* rhombohedral HfZr$_2$N (No. 166), (11$\bar{2}$0) slab, d$_{slab}$ = 8.0 Å: HSE06 (remark: doubtful: it includes the strain energy of another functional's geometry) surface energy σ 2.03 J/m²
* tetragonal calcium chloride, (101) slab, d$_{slab}$ = 3.5 Å: PBEsol surface energy σ 0.35 J/m²
* tetragonal Pb$_4$CdS$_5$ (No. 87), (001) slab, d$_{slab}$ = 11.7 Å: r2SCAN surface energy σ 0.18 J/m²
* trigonal HgBiAs (No. 156), (11$\bar{2}$0) slab, d$_{slab}$ = 6.1 Å: r2SCAN surface energy σ 0.30 J/m²
* monoclinic ScCuSSe (No. 12), (100) slab, d$_{slab}$ = 12.4 Å: vdW-DF3-opt1 (remark: doubtful: it includes the strain energy of another functional's geometry) surface energy σ 0.49 J/m²
* MgTaIr2 (P4/mmm), (110) surface, 6.3 Å film: LDA (remark: doubtful: it includes the strain energy of another functional's geometry) surface energy σ 2.75 J/m²
* monoclinic Zr$_5$TiC$_6$ (No. 12), (100) slab, d$_{slab}$ = 20.8 Å: r2SCAN surface energy σ 1.61 J/m²
* monoclinic GaAlAsSb (No. 8), (010) slab, d$_{slab}$ = 5.3 Å: LDA (remark: doubtful: it includes the strain energy of another functional's geometry) surface energy σ 0.37 J/m²
* TaWMo2 (Imm2), (010) surface, 6.7 Å film: r2SCAN+SOC (remark: doubtful: it includes the strain energy of another functional's geometry) surface energy σ 3.27 J/m²
* tetragonal Y$_3$PdCu$_2$ (No. 123), (101) slab, d$_{slab}$ = 9.8 Å: r2SCAN surface energy σ 1.42 J/m²
* orthorhombic V$_5$Ru$_6$Si (No. 65), (010) slab, d$_{slab}$ = 12.7 Å: PBEsol surface energy σ 2.87 J/m²
* trigonal PbMn$_2$Cl$_6$ (No. 162), (11$\bar{2}$0) slab, d$_{slab}$ = 9.7 Å: r2SCAN surface energy σ 0.25 J/m²
* tetragonal NbPd$_2$Al$_3$ (No. 123), (101) slab, d$_{slab}$ = 8.5 Å: r2SCAN+SOC (remark: doubtful: it includes the strain energy of another functional's geometry) surface energy σ 1.91 J/m²
* MgZn2N2 (P-3m1), (11-20) surface, 6.6 Å film: WC surface energy σ 1.77 J/m²
* rhombohedral AuIn$_2$Sn$_2$Sb (No. 166), (11$\bar{2}$0) slab, d$_{slab}$ = 8.1 Å: PBEsol surface energy σ 0.47 J/m²
* MoCo2Al (P4/mmm), (110) surface, 5.7 Å film: PBEsol surface energy σ 2.91 J/m²
* rhombohedral InGa$_4$NAs$_4$ (No. 160), (11$\bar{2}$0) slab, d$_{slab}$ = 7.8 Å: PBEsol surface energy σ 0.62 J/m²
* tetragonal Zr$_5$Ru$_4$Cu (No. 123), (110) slab, d$_{slab}$ = 4.6 Å: r2SCAN surface energy σ 1.90 J/m²
* rhombohedral KClF$_2$ (No. 166), (11$\bar{2}$0) slab, d$_{slab}$ = 8.6 Å: PBEsol surface energy σ 0.15 J/m²
* monoclinic UPb$_2$TeO$_8$ (No. 14), (001) slab, d$_{slab}$ = 11.9 Å: MACE-MPA-0 (machine-learned potential) surface energy σ 0.49 J/m²
* rhombohedral Li$_2$SrAg$_2$P$_2$ (No. 166), (10$\bar{1}$1) slab, d$_{slab}$ = 11.0 Å: PET-MAD-S 1.6 (machine-learned potential) surface energy σ 1.12 J/m²
* orthorhombic Y$_2$Al (No. 62), (010) slab, d$_{slab}$ = 10.1 Å: PBEsol surface energy σ 1.23 J/m²
* hexagonal Zr$_2$BTe (No. 194), (11$\bar{2}$0) slab, d$_{slab}$ = 9.0 Å: PET-MAD-S 1.6 (machine-learned potential) surface energy σ 1.87 J/m²
* tetragonal Rb$_2$K$_2$OBr$_2$ (No. 139), (001) slab, d$_{slab}$ = 8.6 Å: LDA surface energy σ 0.13 J/m²